Computed values

monoclinic sulfur trioxide (P21/c), Cu_{S} center, 12.5% Cu | GW (G₀W₀@r²SCAN) | theoretical largest Eg near the Fermi energy: 4.572 eV | theoretical gap between the highest occupied and lowest unoccupied levels: 1.799 eV
orthorhombic CsYZnTe3 (Cmcm), Bi_{Y} center, 1 in 6 | LDA (remark: doubtful: it includes the strain energy of another functional's geometry) | ΔE_sub: 3.29 eV
rhombohedral Y2Cr3Al (R-3m) | PBEsol | cell parameter a: 5.066 Å | lattice constant c: 13.62 Å | ρ: 5.939 g/cc | nearest-neighbor distance averaged over all atoms: 2.713 Å | mean bond length at the Cr site for 12-fold coordination: 2.842 Å
trigonal InGaSeTe (P3m1) | r²SCAN+D3(BJ)-ATM | harmonic mean of the directional hole effective masses: 0.280 mₑ
tetragonal Ti2NiAl (I4/mmm), neutral V_{Al} center, 32-atom cell, from the pure elements | r2SCAN | E_form: 3.54 eV
monoclinic Ag2InGaSe2Te2 (C2), (100) facet, 15.6 Å film | PBEsol | electron affinity (EA): 5.22 eV
monoclinic HfPd5Cu2 (C2/m), neutral V_{Pd} center (next to 4 Cu, 2 Hf and 6 Pd), 32-atom cell, from the pure elements | PET-OMat-S (machine-learned potential) | E_form: 1.81 eV
Ta2N (P-31m), W substituting for Ta, 1 in 18 | vdW-DF3-opt2 | electronic density of states near the Fermi level (within about 0.4 eV): 0.412 states/eV per atom
hexagonal Sr5Mg (P-62m), (10-10) facet, 6.1 Å film | PBEsol | surface energy σ: 0.45 J/m^2
trigonal LaNiO6I (P312), (11-20) facet, 10.4 Å film | HSE06 | magnetic moment per atom: 0.11 Bohr magnetons per atom
monoclinic Ca3MgMo4O16 (C2) | MACE-MPA-0 (machine-learned potential) | G_VRH: 23.71 GPa | E_Hill: 65.24 GPa | highest Gamma-point phonon wavenumber of the calculated cell: 824.8 cm^-1 | energy relative to the composition-weighted average of MgMoO4 and CaMoO4 in their P2/c forms: 15.57 meV per atom | νH: 0.376 | longitudinal acoustic velocity (polycrystalline average): 5.322 km s⁻¹
trigonal Mn3Rh2Pt (P-3m1) | r2SCAN | magnetic moment per atom: 2.21 Bohr magnetons per atom
La6GaSn2, (10-10) surface slab, about 7 Å thick (on the ordered crystal's own axes), with Ce for the outermost La | PBEsol | nearest-neighbor distance averaged over all atoms: 3.098 Å | thickness d from the bottommost to the topmost atom: 4.894 Å | dNN between a substituted site and the rest of the film: 3.123 Å
Ca2Cu3ZnGa4 (P-4m2), Sn substituting for Ga (site 3 of 3), 1 in 16 | HSE06 (remark: doubtful: the cells may differ in a second way, such as a distortion that only some of them made, so their differences needn't come from the stated change) | electronic density of states near the Fermi level (within about 0.4 eV): 0.331 states/eV per atom
YScPd (P-62m) | PBEsol | formation energy per atom: -0.62 eV/atom
Hf5TiN5 (C2/m), neutral N vacancy (site 2 of 3), 33-atom cell | BEEF-vdW | electronic density of states near the Fermi level (within about 0.4 eV): 0.412 states/eV per atom